First-principles data

We ran vdW-DF2 on SmOF [P4/nmm] and found that its total magnetic moment per atom is 1.7 Bohr magnetons per atom.

When FeCu₂ [P2₁/m] (+4.5% shear strain between [100] and [010]) is calculated with DFT-PBEsol (remark: not the ground state), the total magnetic moment per atom is 0.0 Bohr magnetons per atom.

When In₂Ga₂ZnCuO₈ [Pm] (-2% uniaxial strain along [010]) is calculated with hybrid DFT (HSE06), the total magnetic moment per atom is 0.1 Bohr magnetons per atom.

We ran DFT-PBEsol on Mn₃AsCl₂Br [Pm] (-0.5% biaxial strain in the (010) plane) and found that its total magnetic moment per atom is 2.1 Bohr magnetons per atom.